a free-standing (010) film of 6 cation layers cut from monoclinic (P21/c) ZrO2, with 1 × (O replaced by 2 F) on each face per 27 Å² cell by r2SCAN+rVV10 (remark: not checked against measurements) -> surface stress along the 5.13 Å cell edge (tensile positive) 0.82 N/m, surface stress in the in-plane direction orthogonal to the 5.13 Å edge of the surface cell (positive values tensile) 1.14 N/m, magnitude of the surface stress fxy (x along the 5.13 Å cell edge) 1.55 N/m